Task: estimate the LDA result for monoclinic Nb6C5.
Answer: N(E) within ~0.4 eV of EF 0.337 states/eV per atom